Computed values

| Crystal | Space group | Functional | Volume [Å³/atom] |
|---|---|---|---|
| CaBi2O4 | R-3m | r²SCAN+U | 18.7 |
| triclinic As3 Pt10 Te17 | P-1 | r2SCAN | 24.9 |
| cubic B1 Ce1 Ir3 | Pm-3m | r2SCAN | 15.3 |
| rhombohedral Hf2 Ta1 W3 | R-3m | r2SCAN | 18.6 |
| orthorhombic Co1 Sb1 Te2 | Immm | r²SCAN+rVV10 | 25.0 |
| cubic Ga3 Ir4 Mn1 | Im-3m | r2SCAN | 13.8 |
| tetragonal La2 Mg36 O39 | P-4m2 | r²SCAN+U | 10.0 |
| tetragonal Hf2 Pt2 Ru5 Zr4 | P4/m | r2SCAN | 17.4 |
| orthorhombic In1 Li1 S3 Se1 Zn2 | Pmn21 | r²SCAN+rVV10 | 21.6 |
| monoclinic B1 Cu1 Hg23 Mg7 S32 | Cm | HSEsol | 23.6 |
| MgSe | P63/mmc | r2SCAN | 20.4 |
| monoclinic Ag3 Cs2 Cu3 Ge8 S24 Si6 | P2 | r²SCAN+rVV10 | 21.7 |